DFT results

compound & case & functional & remark & result \\
\hline
cyclo[C(C)CCCHCHCH] adsorbed on Ru(10-15) & - & optB88-vdW//rev-vdW-DF2 & the same calculation in rev-vdW-DF2 missed its lab check & formation energy relative to CH4(g) and H2(g) 6.84 eV \\
CCCC/IrSi(011), Si-terminated, axes b < a < c & - & optB88-vdW//rev-vdW-DF2 & the same calculation in rev-vdW-DF2 missed its lab check & formation energy relative to CH4(g) and H2(g) 8.15 eV \\
interstitial O in amorphous InGaZnO4 (cooled at 270 K/ps) & at a site where it rests at charge 0 as a peroxide ion, with O bonded to Zn at 1.94 Å, Zn at 1.98 Å, and O bonded to Zn at 1.93 Å, In at 2.15 Å, Fermi level at the conduction band minimum, against ½O2 & HISS & a learned potential made the glass; not checked against measurements, and a related check on crystals missed; a single hole may be bound too weakly; one site in one model & formation energy at charge -1 -0.16 eV \\
single Si vacancy in the near-interface region of Si4O5N2 on (001)-oriented Si & at a depth of 8.9 Å in the Si from interface 2, site bound to 4 Si, Fermi energy at the Si valence band edge, Si as reference state & HISS & one site in one model; not checked against measurements & formation energy of the defect with charge q = +2 4.27 eV \\
F_i in a-In-Zn-O (In:Zn = 1:5) & fluoride site at q = -1, F–Zn bond lengths 2.06, 2.07 and 2.08 Å, EF at the CBM, referenced to ½F2 & HISS & a learned potential made the glass; not checked against measurements; one site in one model & formation energy at charge -1 -4.06 eV \\
N vacancy near the Si3N4/polar-Al0.25Ga0.75N interfaces & Si3N4/Al0.25Ga0.75N interface #2 (N-polar, (000-1)), 3.7 Å on the amorphous Si3N4 side, bonded to 3 Si, EF at the valence-band top of Al0.25Ga0.75N, N2 molecules as reference & HSE06 & one site in one model; includes a wider rearrangement of the stack; the carrier is trapped on other atoms nearby; not converged with the cell's size; not checked against measurements & formation energy of the defect with charge q = 0 1.51 eV \\
surface ring cyclo[CH2CH2CHCHCH2CHCHCH] on Si-terminated PtSi(011) (in the setting with b < a < c) & - & r²SCAN+rVV10//rev-vdW-DF2 & the same calculation in rev-vdW-DF2 missed its lab check; the surface itself rearranges & formation energy relative to CH4(g) and H2(g) 7.11 eV \\
Cu(cyclo[CCH2CH2CHCHCH2CH2CH]) adsorbed on Al-terminated θ-CuAl2(001) & - & r²SCAN+rVV10//rev-vdW-DF2 & the same calculation in rev-vdW-DF2 missed its lab check; the surface itself rearranges & reaction energy of formation from solid copper, gaseous CH4 and gaseous H2 8.56 eV \\
CN* on W(110) & - & optB88-vdW//rev-vdW-DF2 & the same calculation in rev-vdW-DF2 missed its lab check & formation energy E_f with respect to gaseous CH4, NH3 and H2 0.31 eV \\
IrF on CO-precovered Ir(211) (7.3 CO/nm²) & simulation cell of 1.09 nm² in the surface plane & optB88-vdW//rev-vdW-DF2 & the same calculation in rev-vdW-DF2 missed its lab check on clean surfaces; the layer rearranges into a higher form than its reference, and a lower one may exist; the layer has a lower arrangement that the search missed & reaction energy of formation from solid iridium, gaseous HF and gaseous H2 0.14 eV; change in adsorbate binding energy from the clean surface (positive = weakened, negative = strengthened) 0.45 eV \\
oxygen vacancy (V_O) close to the interface between amorphous HfO2 and amorphous InGaZn4O7 & 1.8 Å deep in a-InGaZn4O7 from interface 1, bonded to 1 Ga, 1 In and 2 Zn, for EF at the valence band edge of a-InGaZn4O7 and O2 molecules as the reservoir & HISS & one site in one model; not converged with the cell's size; not checked against measurements & formation energy of the defect with charge q = 0 3.80 eV \\
F interstitial in amorphous Ga2O3 & site where it relaxes to a fluoride ion in charge state -1, F coordinated to two Ga atoms at 1.89 and 2.07 Å, EF at the CBM, relative to ½F2 & HSE06 & a learned potential made the glass; not checked against measurements; one site in one model & formation energy at charge -1 -3.63 eV \\